Calculated properties

## GaIn3N3As (space group Pm)
DFT (LDA) results
density of states within about 0.4 eV of the Fermi energy: 0.099 states/eV per atom